Y$_3$Pd$_2$Ga (space group P4/mmm, tetragonal), point defect $\mathrm{La_{Y}}$ (8-fold site), sublattice concentration 1/12 by r²SCAN => substitution energy 0.4 eV
Ge3SiC4 (space group Cm), P substituting for C (site 3 of 3), 1 in 16 by HSE06 (remark: doubtful: it includes the strain energy of another functional's geometry) => substitution energy 0.3 eV
Nb4O5 (space group P42/nmc), Sb substituting for Nb, 1 in 16 by PBEsol => substitution energy 3.9 eV
MgAl2Se4 (space group P-42m), In substituting for Al, 1 in 8 by PET-MAD-S 1.6+D3(BJ) (machine-learned potential) => substitution energy 0.8 eV
MnFe$_5$Ge$_3$ (space group P-31m, trigonal), point defect $\mathrm{Co_{Mn}}$ (8-fold site), sublattice concentration 1/4 by GAM (remark: doubtful: it includes the strain energy of another functional's geometry) => substitution energy -0.5 eV
Nb$_2$MoSe$_2$Te$_4$ (space group P3m1, trigonal), point defect $\mathrm{Bi_{Te}}$ (site 3 of 4), sublattice concentration 1/16 by r2SCAN+SOC (remark: doubtful: it includes the strain energy of another functional's geometry) => substitution energy 1.0 eV
Cu$_3$Sn (space group P6$_3$/mmc, hexagonal), point defect $\mathrm{Y_{Sn}}$, sublattice concentration 1/6 by mBEEF (remark: doubtful: it includes the strain energy of another functional's geometry) => substitution energy -0.2 eV
Ti$_3$Pt (space group Pm-3n, cubic), vanadium at the Pt position, sublattice concentration 1/8 by PBEsol => substitution energy 3.3 eV
AgCd$_2$AlS$_4$ (space group I-42m, tetragonal), point defect $\mathrm{Ge_{Al}}$, sublattice concentration 1/4 by PBEsol => substitution energy 2.7 eV
Ta2W2S7Te (space group P3m1), P substituting for S (site 5 of 7), 1 in 21 by r2SCAN+D3(BJ) => substitution energy 2.3 eV
CaIn$_5$O$_8$ (space group F-43m, cubic), point defect $\mathrm{Zn_{In}}$ (4-fold site), sublattice concentration 1/20 by TM (remark: doubtful: it includes the strain energy of another functional's geometry) => substitution energy -0.3 eV
ZrNiGa (space group P-62m), Hf substituting for Zr, 1 in 9 by r²SCAN => substitution energy 0.1 eV